DFT results

## rock-salt ScN [Fm-3m], +1.5% uniaxial strain along [001], other dimensions held
TPSS results
near-Fermi-level density of states (DOS, window half-width ≈ 0.2 eV): 0.017 states/eV per atom